MgLaInSiO6 in No. 82 by MACE-MPA-0 (machine-learned potential) (remark: doubtful: the cell and its end members may not have kept one structure) → energy relative to the composition-weighted average of MgLa2SiO6 and MgIn2SiO6 in their I4/m forms 14.46 meV/atom